Calculated properties

Calculations on an F atom (bonded to C; one of 2 alike) of intact adsorbed CHF3 on amorphous Al2O3 surface at a coverage of 7.2 F atoms per nm² (surface concentration Γ = 0.90 nm⁻²) with HSE06 ΔSCF on r2SCAN+rVV10 geometries (remark: its lab check passed, but had no case like this; one small patch, and a learned potential made the glass; the surface is metastable, as it has a lower form) yield a F 1s core-electron binding energy (CEBE) from the adsorbate-free substrate's vacuum level on a scale anchored to one measured line of 695.31 eV.
Calculations on a surface F atom (bonded to Hf; level with the surface's top heavy atom) of amorphous HfO2 with 6.7 F per nm² with r2SCAN ΔSCF on r2SCAN+rVV10 geometries (remark: its lab check passed, but had no case like this; one small patch, and a learned potential made the glass; the surface is metastable, as it has a lower form) yield a binding energy Eb of the fluorine 1s level with respect to the vacuum level on a scale anchored to one measured peak of 690.53 eV.